{"compound": "cubic NiIn₂", "space_group": "Fm3̄m", "system": "+2% isotropic strain within the (001) plane", "method": "WC", "remark": "without LO-TO splitting", "highest-frequency Γ mode without LO–TO splitting [cm^-1]": 176}
{"compound": "rhombohedral InSbGeTe₄", "space_group": "R3m", "system": "biaxially strained by +2% in the (0001) plane, cell otherwise fixed", "method": "rVV10", "remark": "without LO-TO splitting", "highest-frequency Γ mode without LO–TO splitting [cm^-1]": 149}
{"compound": "tetragonal TaGa₂Al₃", "space_group": "P4̄m2", "method": "r2SCAN meta-GGA", "remark": "without LO-TO splitting", "highest-frequency Γ mode without LO–TO splitting [cm^-1]": 325}
{"compound": "trigonal SnGe", "space_group": "P3m1", "system": "+1.5% isotropic strain within the (112̄0) plane", "method": "r2SCAN meta-GGA", "remark": "without LO-TO splitting", "highest-frequency Γ mode without LO–TO splitting [cm^-1]": 246}
{"compound": "GePTe3", "space_group": "R-3", "system": "+3% biaxial strain in the (0001) plane", "method": "r2SCAN+D3(BJ)", "remark": "doubtful: it relaxed to a cell whose proportions differ from the given one's by over 8%; without LO-TO splitting", "highest-frequency Γ mode without LO–TO splitting [cm^-1]": 295}
{"compound": "BeHg2S3", "space_group": "Imm2", "method": "PET-OMat-S (machine-learned potential)", "remark": "without LO-TO splitting", "highest-frequency Γ mode without LO–TO splitting [cm^-1]": 521}
{"compound": "tetragonal Cs₂KMoBrF₅", "space_group": "I4mm", "system": "-3% isotropic strain within the (001) plane", "method": "r2SCAN meta-GGA", "remark": "without LO-TO splitting", "highest-frequency Γ mode without LO–TO splitting [cm^-1]": 486}
{"compound": "monoclinic K₂MgZnSTe₂", "space_group": "Cm", "method": "DFT (PBEsol)", "remark": "without LO-TO splitting", "highest-frequency Γ mode without LO–TO splitting [cm^-1]": 387}
{"compound": "trigonal BeZn₃Te₄", "space_group": "P3m1", "method": "r2SCAN meta-GGA", "remark": "without LO-TO splitting", "highest-frequency Γ mode without LO–TO splitting [cm^-1]": 457}
{"compound": "monoclinic Au₂HgSnS₃Te", "space_group": "Cm", "method": "DFT (PBEsol)", "remark": "without LO-TO splitting", "highest-frequency Γ mode without LO–TO splitting [cm^-1]": 331}
{"compound": "cubic YInF₆", "space_group": "Fm3̄m", "method": "DFT (PBEsol)", "remark": "without LO-TO splitting", "highest-frequency Γ mode without LO–TO splitting [cm^-1]": 607}
{"compound": "Ag2CdTiS2Se2", "space_group": "Fmm2", "method": "SevenNet-l3i5 (machine-learned potential)", "remark": "without LO-TO splitting", "highest-frequency Γ mode without LO–TO splitting [cm^-1]": 380}
{"compound": "tetragonal InAl₂PAs₂", "space_group": "I4̄m2", "system": "3 GPa", "method": "r2SCAN meta-GGA", "remark": "without LO-TO splitting", "highest-frequency Γ mode without LO–TO splitting [cm^-1]": 421}
{"compound": "orthorhombic IrRh₂Zn", "space_group": "Cmmm", "method": "DFT (PBEsol)", "remark": "without LO-TO splitting", "highest-frequency Γ mode without LO–TO splitting [cm^-1]": 252}
{"compound": "rhombohedral CuAl₄", "space_group": "R3̄m", "method": "EAM (force field)", "remark": "without LO-TO splitting", "highest-frequency Γ mode without LO–TO splitting [cm^-1]": 292}
{"compound": "orthorhombic MgRuAl", "space_group": "Pmmm", "method": "HSE06 hybrid DFT", "remark": "without LO-TO splitting", "highest-frequency Γ mode without LO–TO splitting [cm^-1]": 400}
{"compound": "tetragonal Ti₅Pd₃", "space_group": "P4/mmm", "method": "PET-OMat-S (machine-learned potential)", "remark": "without LO-TO splitting", "highest-frequency Γ mode without LO–TO splitting [cm^-1]": 288}
{"compound": "monoclinic Mg₂Zn₂SnPbO₈", "space_group": "C2/m", "method": "DFT (PBEsol)", "remark": "without LO-TO splitting", "highest-frequency Γ mode without LO–TO splitting [cm^-1]": 602}
{"compound": "rhombohedral Ta₂Ti₃Ge", "space_group": "R3̄m", "method": "DFT (PBEsol)", "remark": "without LO-TO splitting", "highest-frequency Γ mode without LO–TO splitting [cm^-1]": 375}
{"compound": "cubic TiFeCoAl", "space_group": "F4̄3m", "method": "DFT (PBEsol)", "remark": "without LO-TO splitting", "highest-frequency Γ mode without LO–TO splitting [cm^-1]": 364}
{"compound": "monoclinic Ge₄Si₃C", "space_group": "Pm", "system": "-1.2% isotropic strain within the (100) plane", "method": "PET-OMat-S (machine-learned potential)", "remark": "without LO-TO splitting", "highest-frequency Γ mode without LO–TO splitting [cm^-1]": 588}
{"compound": "tetragonal HfGeP", "space_group": "P4/nmm", "method": "PET-MAD-S 1.6 (machine-learned potential)", "remark": "without LO-TO splitting", "highest-frequency Γ mode without LO–TO splitting [cm^-1]": 273}
{"compound": "hexagonal CSi₃", "space_group": "P6̄m2", "system": "biaxially strained by +2.25% in the (0001) plane, cell otherwise fixed", "method": "GFN1-xTB (tight binding)", "remark": "without LO-TO splitting", "highest-frequency Γ mode without LO–TO splitting [cm^-1]": 654}
{"compound": "hexagonal YPd₂Al", "space_group": "P6₃/mmc", "system": "9 GPa", "method": "HSE06 hybrid DFT", "remark": "without LO-TO splitting", "highest-frequency Γ mode without LO–TO splitting [cm^-1]": 316}
{"compound": "hexagonal Sr₂Ag₂PAs", "space_group": "P6̄m2", "method": "PET-OMat-S (machine-learned potential)", "remark": "without LO-TO splitting", "highest-frequency Γ mode without LO–TO splitting [cm^-1]": 203}
{"compound": "Mg2ScSn", "space_group": "P4/mmm", "method": "r2SCAN meta-GGA", "remark": "without LO-TO splitting", "highest-frequency Γ mode without LO–TO splitting [cm^-1]": 274}
{"compound": "In3B2As5", "space_group": "R3m", "method": "SevenNet-l3i5 (machine-learned potential)", "remark": "without LO-TO splitting", "highest-frequency Γ mode without LO–TO splitting [cm^-1]": 638}
{"compound": "tetragonal CaPdAl₆", "space_group": "P4/mmm", "method": "HSE06 hybrid DFT", "remark": "without LO-TO splitting", "highest-frequency Γ mode without LO–TO splitting [cm^-1]": 408}
{"compound": "tetragonal CaGaAlS₄", "space_group": "P4/nbm", "method": "PET-OMAD-S (machine-learned potential)", "remark": "without LO-TO splitting", "highest-frequency Γ mode without LO–TO splitting [cm^-1]": 480}
{"compound": "orthorhombic disilver selenide (Ag₂Se)", "space_group": "Cmcm", "method": "DFT (PBEsol)", "remark": "without LO-TO splitting", "highest-frequency Γ mode without LO–TO splitting [cm^-1]": 153}
{"compound": "TaB", "space_group": "Cmcm", "system": "+1.5% uniaxial strain along [001], other dimensions held", "method": "DFT (PBEsol)", "remark": "without LO-TO splitting", "highest-frequency Γ mode without LO–TO splitting [cm^-1]": 581}
{"compound": "monoclinic K₂Li₂ThO₄", "space_group": "C2/m", "system": "-1.5% isotropic strain within the (001) plane", "method": "r2SCAN meta-GGA", "remark": "without LO-TO splitting", "highest-frequency Γ mode without LO–TO splitting [cm^-1]": 570}